Calculated properties

compound, space group, system, theory, remark, ²⁹Si principal hyperfine coupling constant (smallest in magnitude) [MHz], median-magnitude eigenvalue of A(²⁹Si) [MHz], ²⁹Si HF tensor principal value Aii (largest in magnitude) [MHz]
zinc-blende SiGe, F-43m, "interstitial C, an ordered alloy, charge -1, spin 1/2, about Cs symmetry, nucleus: Si with 1 C at 1.78 Å and 3 Ge at 2.37 to 2.51 Å, 2.79 Å from the atom with the most spin", HSE06 hybrid DFT, the isotropic part lacks core polarization, -46.0, -47.2, -49.1
Si, -, "magnesium substitutional, charge 0, spin 1, about C3v symmetry, nucleus: Si with 3 Si at 2.33 Å and 1 Mg at 2.49 Å, 4.18 Å from the atom with the most spin", HSE06 hybrid DFT, "rough, as it's sensitive to the k-mesh; the isotropic part lacks core polarization", 6.35, 6.35, 7.32
β-Si3N4, -, "chromium dopant on a silicon site, charge -2, spin 2, about Cs symmetry, nucleus: Si with 4 N at 1.66 to 1.75 Å, 3.11 Å from the atom with the most spin, mean of 2 alike", HSE06 hybrid DFT, the isotropic part lacks core polarization, -7.55, -7.93, -9.62
alpha-quartz SiO2, P3221, "As on Si's site next to interstitial F, charge -1, spin 1/2, about C1 symmetry, nucleus: Si with 4 O at 1.59 to 1.63 Å, 3.04 Å from the atom with the most spin", HSE06 hybrid DFT, this charge is never the stable one; the isotropic part lacks core polarization, 7.23, 8.41, 9.59